Computed values

r²SCAN predicts that a Ga atom (bonded to 4 O; 3.44 Å from the defect) at an O vacancy (charge 0; the missing O was bonded to 3 In and 1 Ga; nearest metals In at 1.5 Å, Ga at 1.8 Å, In at 2.6 Å, In at 2.7 Å and Ga at 3.2 Å) in a-InGaZnO4 at a low density of 5.53 g/cm³ (remark: such values missed their lab check; a learned potential made the glass; includes a lasting rearrangement of the glass) has a gallium-71 quadrupolar coupling C_Q of -15.2 MHz and a quadrupolar asymmetry parameter ηQ of 0.72. HSE06 on r2SCAN geometries gives a Ga atom (bonded to 5 O; 3.37 Å from the defect) at an O vacancy holding one H (charge +1; as H on metal; the missing O was bonded to 3 Ga; nearest metals Ga at 1.7 Å, Ga at 2.5 Å, Ga at 2.6 Å, Ga at 3.6 Å and Ga at 3.6 Å) in Ga2O3 in the amorphous state (remark: such values missed their lab check; a learned potential made the glass; includes a lasting rearrangement of the glass) a gallium-71 quadrupolar coupling C_Q of -11.8 MHz. LAK on r2SCAN geometries predicts that a Ga atom (bonded to 4 O at 1.79 to 1.93 Å) in non-crystalline In-Ga oxide of metal composition In:Ga = 1:2 (quenched, defect-free, sample ID 2) (remark: such values missed their lab check; a learned potential made the glass) has a gallium-71 quadrupolar coupling C_Q of 24.1 MHz. r²SCAN predicts that a Ga atom (bonded to 4 O; 2.67 Å from the defect) at an O vacancy holding one H (charge +1; as H on metal; the missing O was bonded to 2 In and 1 Ga; nearest metals In at 2.1 Å, In at 2.4 Å, Zn at 2.6 Å, Ga at 2.7 Å and Zn at 3.1 Å) in amorphous In-Ga-Zn oxide (In:Ga:Zn = 2:1:1) (remark: such values missed their lab check; a learned potential made the glass; the sign means little, as η is near 1) has a gallium-71 quadrupolar coupling C_Q of -29.0 MHz and a quadrupolar asymmetry parameter ηQ of 0.98. HSE06 on r2SCAN geometries gives a Ga atom (bonded to 4 O; 3.86 Å from the defect) at interstitial H (charge -1; as a hydroxyl; nearest metals Ga at 2.3 Å, Zn at 2.5 Å, Ga at 2.8 Å, Zn at 2.8 Å and Ga at 2.9 Å) in amorphous In-Ga-Zn oxide (In:Ga:Zn = 1:3:2) (remark: such values missed their lab check; a learned potential made the glass; metals trap two of the electrons, and in HSE06 such forms are almost never as stable as charge +1) a gallium-71 quadrupolar coupling C_Q of 15.9 MHz.